First-principles data

formula, system, functional, remark, result
"amorphous HfO2 with 6.7 OH per nm², then modified (OH replaced by F: 6.7 per nm²)", "recoil ejection of HfF4 from the surface, kick along the outward normal to the group HfF4 as a whole with ligands that it shared with its neighbours, which has 2 Hf-O and 3 F-Hf bonds to the surface and whose Hf lies 1.90 Å below the highest atom, 1.19 nm² cell at 0 K", HSE06 on r2SCAN geometries, not checked against measurements; a learned potential made the glass, frozen-atom removal energy (to take neutral HfF4 far away with every atom frozen) 12.74 eV
(111)-oriented aluminum with 7.3 × 10¹⁴ chlorine atoms/cm² added to its bare surface, "recoil ejection of Cl from the surface, outward normal impulse on an outermost chlorine atom bound to 1 surface aluminum atom, 0.83 nm² simulation cell at 0 K", r2SCAN+rVV10 on r2SCAN geometries, the same calculation in r2SCAN missed its lab check on differences between elements' cohesive energies; may be of another electronic state than r2SCAN's, frozen-atom removal energy (to take neutral Cl far away with every atom frozen) 5.39 eV
"hydroxylated MgO(111), with 13.1 bridging OH per nm²", "recoil ejection of Mg from the surface, magnesium at a depth of 2.02 Å from the slab's highest atom, attached through 6 Mg–O bonds, recoiling perpendicularly outward, 0 K, 0.91 nm² cell", PBEsol on r2SCAN geometries, not checked against measurements, frozen-atom removal energy (to take neutral Mg far away with every atom frozen) 11.42 eV
"α-Al₂O₃ (0001) surface after substituting 2 F for O at 2.9 per square nanometre, starting from the bare surface", "recoil ejection of F from the surface, fluorine at a depth of 0.32 Å from the slab's highest atom, attached through 2 F–Al bonds, recoiling perpendicularly outward, 0 K, 1.37 nm² cell", HSE06 on r2SCAN geometries, not checked against measurements, frozen-atom removal energy (to take neutral F far away with every atom frozen) 7.47 eV
(110)-oriented tungsten with 7.1 × 10¹⁴ fluorine atoms/cm² added to its bare surface, "recoil ejection of WF from the surface, outward-normal kick to the whole WF group incl. shared ligands, 10 W-W, 1 W-F and 1 F-W bonds to the surface, W 1.55 Å below the highest atom, 0.85 nm² cell, 0 K", DFT-r2SCAN, this method missed its lab check on differences between elements' cohesive energies, frozen-atom removal energy (to take neutral WF far away with every atom frozen) 9.78 eV
"AlN(101̄0) with NH₂ on all top-layer Al sites and H on all top-layer N sites, one per site", "recoil ejection of NH2 from the surface, whole NH₂ group kicked along the outward surface normal, 1 N–Al bond to the surface, group's N atom 0.77 Å below the topmost atom, 0.93 nm² cell, 0 K", RPBE on r2SCAN geometries, not checked against measurements, frozen-atom removal energy (to take neutral NH2 far away with every atom frozen) 4.23 eV
single free-standing layer of hexagonal BN, "recoil ejection of B from the surface, 50° off-normal (outward) kick at a random open azimuth on the outermost B atom, 3-fold B-N bonded to the surface, 4.06 nm² surface cell at 0 K", PBEsol on r2SCAN geometries, not checked against measurements, frozen-atom removal energy (to take neutral B far away with every atom frozen) 17.41 eV
"α-quartz SiO2(0001) with 9.7 geminal silanols per nm², then modified (added HCl: 4.2 per nm²)", "recoil ejection of Cl from the surface, kick along the outward normal to the Cl atom, which has no covalent bonds to the surface and lies 1.03 Å below the highest atom, 1.44 nm² cell at 0 K", DFT-r2SCAN, "not checked against measurements; it's an ion on the surface but leaves neutral, so this includes moving an electron", frozen-atom removal energy (to take neutral Cl far away with every atom frozen) 5.62 eV